Calculated properties

Calculations on Zn5Se2Te3 (space group No. 160) with GGA-PBEsol yield a calculated bandgap energy of 0.5 eV. With PET-MAD-S 1.6+D3(BJ) (machine-learned potential), we obtain for LiCd2InTe3Se (space group No. 8) a volume of 32 Å3/atom. With GGA-PBEsol, we obtain for Na2AuCuSe2 (space group No. 12) a volume of 25 Å3/atom. Calculations on Ge2C (space group I41/amd) with r2SCAN meta-GGA yield a mass density of 5.713 g/cm³, an average nearest-neighbour interatomic distance of 2.055 angstrom, a lattice parameter along the a axis of 3.482 angstrom, a cell length c of 15.08 angstrom and an average distance from the C site to its 4 nearest neighbors of 2.055 angstrom. With OFR2, we obtain for Ti4RhPd (space group No. 123) ((001) plane strained biaxially by -2%) a volume of 15 Å3/atom. Calculations on Sc2AuAl (space group No. 123) with PET-OMat-S (machine-learned potential) yield a C44 of 64.58 GPa, a Voigt-Reuss-Hill Poisson ratio ν_VRH of 0.341, a longitudinal wave velocity of the polycrystalline aggregate of 4.338 km/s, a transverse acoustic velocity v_T in polycrystalline form of 2.132 km/s and a Debye temperature Θ_D from the average sound velocity of 263.7 K. With MS-B86bl, we obtain for RhAl3 (space group No. 194) a DOS within ~0.2 eV of E_F of 0.208 states/eV per atom. With SG4, we obtain for CsCuC2 (space group P4/mmm) an E_form of 0.4 eV/atom. With GGA-PBEsol, we obtain for Sc3CuO6 (space group P-1) a softest optical mode frequency at q = 0 (negative if unstable) of 146.7 1/cm. Calculations on herzenbergite (stannous sulfide) ((001) plane strained biaxially by -1.5%) with GGA-PBEsol (remark: doubtful: it relaxed to a cell whose proportions differ from the given one's by over 8%) yield a strain-induced change in total energy of 2.071 meV per atom and a mean in-plane stress (negative in compression) of -0.898 GPa. Calculations on Al2PAsO8 (space group No. 65) (under +1.2% shear between [001] and [100]) with r2SCAN meta-GGA (remark: without LO-TO splitting) yield a highest phonon wavenumber at q = 0 (without LO–TO splitting) of 895 1/cm. Calculations on YFe2GeSi (space group I4mm) (-0.75% biaxial strain in the (001) plane) with mBEEF (remark: doubtful: it relaxed to a cell whose proportions differ from the given one's by over 8%) yield a DOS within ~0.2 eV of E_F of 0.315 states/eV per atom, a spin polarization P close to the Fermi level of 7.72 %, a maximum spin magnetic moment on a single atom of 2.615 μB, a strain-induced change in total energy of 1.321 meV per atom and a mean in-plane stress (negative in compression) of -1.678 GPa. Calculations on KMg4SbBi2 (space group No. 123) (+2.4% uniaxial strain parallel to [001]) with GGA-PBEsol yield a softest optical mode frequency at q = 0 (negative if unstable) of 40.89 1/cm. Calculations on CaGa2SiP3N (space group Cm) with r2SCAN meta-GGA (remark: doubtful) yield a total (electronic + ionic) dielectric constant of 15. With mBEEF, we obtain for ScLa2Y (space group No. 119) an E_form of 0.1 eV/atom. With r2SCAN meta-GGA, we obtain for AlTlSb2 (space group No. 122) (remark: without LO-TO splitting) a highest phonon wavenumber at q = 0 (without LO–TO splitting) of 306 1/cm.